compound	method	remark	valence-band offset (PtSSe minus HfSSe) [eV]
vertical HfSSe/PtSSe heterostructure of monolayers	r²SCAN+rVV10 with HSE06 band edges	this method failed a lab check: barrier for holes	0.159